## B1 MgO, point defect Na_{Mg}, charge -1, atom: Mg with 6 O at 2.00 to 2.11 Å, 4.2 Å from the defect
r2SCAN results
ground-state q_Bader(Mg): 1.67 e
change in Mg Bader charge relative to the perfect crystal: 0.00 e